{"formula": "antiperovskite CFe3Zn", "xc": "DFT-PBE", "magnetic moment [μB/atom]": 0.82}
{"formula": "orthorhombic intermetallic CoFe(0 0 1) slab", "sg": "Imma, No. 74", "case": "4.0 Å film", "xc": "DFT-PBEsol", "magnetic moment [μB/atom]": 2.23}
{"formula": "orthorhombic CrI2", "case": "2D form, 1 layer", "xc": "PBE+U", "magnetic moment [μB/atom]": 1.33}
{"formula": "rhombohedral intermetallic PdNi(10-10) slab", "sg": "R-3m, No. 166", "case": "6.1 Å film", "xc": "DFT-PBEsol", "magnetic moment [μB/atom]": 0.57}